Calculated properties

RPBE//r2SCAN+rVV10 predicts that the etch step (*NH)SiF3 + HCl(g) → *NH2 + SiClF3(g) (HCl breaking the last Si-N back bond) on (101) surface of α-cristobalite SiO2 with a single-silanol density of 4.9 nm⁻² (simulation cell of 1.63 nm²) (remark: r2SCAN+rVV10 missed its lab check on barriers; a higher saddle may lie on the way; the reference surface relaxed to a lower form; the saddle covers only a later part of the step) has an activation barrier (from the adsorbed state) of -0.06 eV, a transition-state energy (relative to the separated reactants) of -0.07 eV and an overall barrier (largest rise from any state to a later one, desorption included) of 0.00 eV.
HSE06-D3(BJ)//r2SCAN+rVV10 gives the etch step Br(g) → Br (on the site's own Ge), with none of the surface's bonds parted (the first reaction of Br• near the Ge-Ge dimer bond of (*Ge)2(*GeCl)GeCl) on Ge(100)-(2×1):Cl with one Cl on each dimer atom (surface area of 1.28 nm² per cell) (remark: this method missed its lab check on barriers; a barrierless path may exist; another bond may react more easily; its electronic state is in doubt; semilocal DFT tends to lower or remove radicals' barriers; the etchant has already bound at the start; the saddle may be that of another motion) an activation barrier (from the start of the path) of 0.17 eV.